Calculated properties

With LAK on r2SCAN geometries, we obtain for an O atom (bonded to 1 In and 2 Ga at 1.83 to 2.16 Å) in amorphous mixed oxide of indium, gallium and zinc in the atomic proportions 1:4:1 (sample 7, generated by quenching, no defect introduced) (remark: such values missed their lab check; a learned potential made the glass) a nuclear quadrupole coupling constant C_Q of ¹⁷O of 4.42 MHz.
With DD-PBE0 on HSE06 geometries, we obtain for the tantalum-strontium pair (TaZr–SrZr) in monoclinic ZrO₂ (charge 0, spin 1/2, about C1 symmetry, nucleus: Zr with 7 O at 2.04 to 2.24 Å, 3.13 Å from the atom with the most spin) (remark: this charge is never the stable one) a quadrupole interaction constant eQV_zz/h for zirconium-91 of -23.9 MHz and a N↑ − N↓ in the atom's Voronoi cell of -0.004 electrons.
Calculations on a single Mn adatom on 4H-SiC(0001), with one H on each top Si atom (including any reaction with the surface) with r2SCAN+rVV10 (remark: this method missed its lab check; it reacts with the surface, and a lower structure may well be missing) yield an E_b = E_slab + E_atom − E_slab+atom of 0.89 eV.
With harmonic transition-state theory on optB88-vdW//rev-vdW-DF2, we obtain for RuH₂(PF₃)₄* dissociation to RuH(PF₃)₄* + H* on the RuAl(110) surface exposing both Al and Ru (remark: the same calculation in rev-vdW-DF2 missed its lab check on barriers; an earlier saddle may be higher; further bonds break past the saddle) a base-10 logarithm of the per-site reverse rate constant in s⁻¹ at 300 °C and unit coverages of -1.9 and a log10 of the reactive sticking coefficient at 300 °C of 0.0.